Simulation summary

- rhombohedral In2Ga2Al3P7 (space group R3m, #160): optB86b-vdW (remark: doubtful: it includes the strain energy of another functional's geometry) ΔH_f -0.43 eV atom⁻¹
- orthorhombic Ba2HfO4 (space group Pbam, #55): HSE06 computed bandgap energy 4.42 eV